Simulation summary

[DD-RSH-CAM] MgZnSe2 [P-4m2], Sr on Mg's site, an ordered alloy: minimum Sr–Se interatomic distance in charge state +2 = 2.87 Å, off-centre displacement of the Sr atom at charge +2 = 1.76 Å, minimum Sr–Se interatomic distance in charge state 0 = 2.87 Å, off-centre displacement of the Sr atom at charge 0 = 0.02 Å